First-principles data

bare monoclinic-phase HfO2 (001) substrate, surface O atom (bonded to Hf, and to C of the adsorbate; 0.7 Å above the adsorbate-free surface's top heavy atom) beside reacted hexafluoroacetylacetone (enol) (split into C5HF6O2 (on Hf and O) and H (on O)), coverage = 0.95/nm2 | r2SCAN on r2SCAN+rVV10 geometries (remark: the surface is metastable, as it has a lower form; other products may be lower) | O Bader charge (ground state) -1.23 e | Q_Bader of O (final state, incl. core-hole charge) -0.71 e
bare hexagonal La2O3(0001), surface O atom (bonded to O and 3 La; 1.4 Å below the adsorbate-free surface's top heavy atom) beside reacted SF6 (split into F4S (on La) and 2 × F (on La)), coverage 0.83 per nm² | r2SCAN on r2SCAN+rVV10 geometries (remark: other products may be lower; a little less sure, as it converged slowly) | Q_Bader of O (final state, incl. core-hole charge) -0.46 e
monoclinic ZrO2 in P21/c, no. 14, Ca at the Zr position neighboring Ge at the Zr position (Ca_Zr–Ge_Zr), charge -2, atom: O with 1 Ge at 1.82 Å, 1 Zr at 2.10 Å and 1 Ca at 2.34 Å, 1.8 Å from the defect | r2SCAN | net Bader charge on O in the ground state -1.32 e | Bader charge difference Δq of O (defective minus pristine crystal) -0.02 e